DFT results

Crystal & Symmetry & Functional & Remark & Formation energy [eV per atom] & experimental value \\
\hline
Zn$_4$S$_2$SeTe & R3m, no. 160 & HSE06 hybrid DFT & - & -0.81 & - \\
SrGaAlS$_4$ & P4/nbm, no. 125 & vdW-DF3-opt1 & - & -1.46 & - \\
NbRuSi & I4mm, no. 107 & PET-OMat-S (machine-learned potential) & - & -0.51 & - \\
SbPSSe$_2$ & Cm, no. 8 & HSE06+D3(BJ) & - & -0.11 & - \\
BaPbSe$_2$ & P4/mmm, no. 123 & PET-OMat-S (machine-learned potential) & - & -1.28 & - \\
LaTaO4 & Cmc21 & vdW-DF & - & -3.50 & - \\
RbPbSbBr$_5$Cl & P1, no. 1 & r2SCAN meta-GGA & - & -1.26 & - \\
Hf2Pt2ZnHg & C2/m & TM & - & -0.72 & - \\
ScSbCo$_2$O$_6$ & R3, no. 146 & r2SCAN meta-GGA & not the ground state & -1.98 & - \\
HfMoSi & Fmmm, no. 69 & GGA-PBEsol & - & -0.54 & - \\
BaCuAgSnGe & Imm2 & GGA-PBEsol & - & -0.35 & - \\
MnFe2CuN & P4/mmm & DFT-LDA & doubtful: it includes the strain energy of another functional's geometry & -0.09 & - \\
Be4Se3O & Amm2 & RPA@r2SCAN & - & -1.21 & - \\
YTiO & P4/nmm, no. 129 & MACE-MPA-0 (machine-learned potential) & - & -1.92 & - \\
ordered MgP$_{0.5}$As$_{1.5}$ & Cmc2$_1$, no. 36 & r2SCAN meta-GGA & - & -0.34 & - \\
SrAgZn$_2$Al & Imm2, no. 44 & r2SCAN meta-GGA & - & -0.24 & - \\
KCdP & P63/mmc & GGA-PBEsol & - & -0.34 & - \\
ordered Pt$_5$Sn$_{0.5}$Ge$_{0.5}$ & P$\bar{1}$, no. 2 & r2SCAN meta-GGA & - & -0.16 & - \\
FePtAgNi5 & P4/mmm & HSE06 hybrid DFT & - & -0.07 & - \\
BaSrAuO2I & C2/m & MACE-MPA-0 (machine-learned potential) & - & -2.00 & - \\
MgAg$_5$ & P$\bar{6}$2m, no. 189 & HSE06 hybrid DFT & - & -0.10 & - \\
Hf2CuRh & P4/mmm & GGA-PBEsol & - & -0.47 & - \\
SrZn$_2$Ge$_2$ & P$\bar{3}$m1, no. 164 & HSE06 hybrid DFT & - & -0.18 & - \\
MgTaRh$_2$ & P4/mmm, no. 123 & DFT-LDA & - & -0.55 & - \\
Co$_2$Si & P6$_3$/mmc, no. 194 & r2SCAN meta-GGA & - & -0.21 & Co2Si (Co2Si type, orthorhombic, Pnma): formation enthalpy -27.6 kcal/mol \\
Ta$_3$Ru & P4/mmm, no. 123 & rev-vdW-DF2 & - & -0.28 & - \\
NiAl$_2$ & Fm$\bar{3}$m, no. 225 & r2SCAN meta-GGA & - & -0.45 & - \\
VPdSi$_2$ & P4/mmm, no. 123 & GGA-PBEsol & - & -0.37 & - \\
Sr$_3$AlO & Pm$\bar{3}$m, no. 221 & r2SCAN meta-GGA & - & -1.28 & - \\
Hg5S2Se3 & R3m & GGA-PBEsol & - & -0.20 & - \\
Ti$_6$Al$_2$O & Fm$\bar{3}$m, no. 225 & DFT-LDA & - & -0.97 & - \\
Ge3Sb2SeTe5 & R3m & optB88-vdW & doubtful: it includes the strain energy of another functional's geometry & -0.10 & - \\